Calculated properties

With the Boltzmann equation for a metal (on r2SCAN's electron-phonon coupling, with PBEsol's spin-orbit correction), we obtain for cubic Sc3SnB (Pm-3m, #221) an electron mean free path λ (300 K) of 11.2 nm, a ρph(300 K) of 59.34 uOhm cm, a r2SCAN resistivity of a square wire of width 8 nm at room temperature, including any spin-orbit correction of 133.2 uOhm cm, a Drude relaxation time at room temperature (r2SCAN, with any spin-orbit correction) of 36.6 fs, a ρ_max/ρ_min over directions (r2SCAN, SOC-corrected where applicable) of 1.00 and a phonon-limited resistivity at room temperature along the most conductive direction (r2SCAN, with any spin-orbit correction) of 59.34 uOhm cm. Calculations on the (11-20) face of trigonal Hf2Pd3Zn (P-3m1, #164) with r2SCAN meta-GGA yield an E_surf of 1.57 J m⁻². Calculations on orthorhombic Na2PtO2 (Immm, #71) with strained cells' stresses (r2SCAN) yield a longitudinal modulus used as AMSET input of 120 GPa. With r2SCAN meta-GGA, we obtain for tetragonal CuHgAuSiS4 (I-4, #82) a cell volume per atom of 20.5 Å3/atom. Calculations on Cu2MnSiS4 (I-4) with derived from Berry phases under strain for piezoelectricity (r2SCAN, with HSE06's ε∞) yield a sensor FOM (clamped thin film) of 3.1 GV/m. Calculations on monoclinic LiMn3O6 (C2/m, #12) with r2SCAN meta-GGA yield a bulk modulus K of 74 GPa. Calculations on orthorhombic BaLu2O4 (Pnma, #62) with DD-r2SCANH with spin-orbit coupling yield a calculated band gap Eg of 5.71 eV. With linear response in r2SCAN, we obtain for hexagonal Dy2NiAs2 (P63/mmc, #194) an EPC constant λ of 0.22. Calculations on orthorhombic BaRhCd (Pnma, #62) with r2SCAN meta-GGA yield a shear elastic modulus of 19 GPa and a Young's modulus E of 51 GPa. With Boltzmann equation in r2SCAN+rVV10, we obtain for chalcopyrite MgGeP2 a relative coherence contribution to the lattice thermal conductivity at room temperature (BTE, r2SCAN) of 0.95 %, a ratio of maximum to minimum directional lattice thermal conductivity at room temperature from the Boltzmann transport equation with the r2SCAN functional of 1.15, a lowest principal lattice thermal conductivity at room temperature from the phonon Boltzmann equation with r2SCAN force constants of 21.72 W/(m·K), a mean relative phonon linewidth at room temperature (BTE, r2SCAN) of 0.70 %, a direction-averaged lattice contribution to the thermal conductivity at room temperature from Boltzmann transport theory at the r2SCAN level of 22.78 W/(m·K) and an average κ_lat (r2SCAN+vdW, 300 K, grain size 50 nm) of 7.2 W/(m·K). With r2SCAN+rVV10, from the Fermi surface, we obtain for tetragonal Mg4ZnIn3 (P4/mmm, #123) an average plasma frequency ωp of 8.80 eV. Calculations on rutile-type SiO2 with MPB, on r2SCAN with the gap of HSE06 yield a lower wavelength bound of a waveguide's anomalous-dispersion regime of 414 nm.